Computed values

Within PBEsol on HSE06 geometries, a Mo_Si center in 4H-silicon carbide (4H polytype, quasi-cubic silicon site, +1 charge state, spin-1/2, approximately Cs symmetry) (remark: a mean over unlike nuclei or directions) is found to have a summed spin population Σρ(C) of 0.14 electrons, a summed spin population Σρ(Mo) of 0.69 electrons and a summed spin population Σρ(Si) of 0.17 electrons.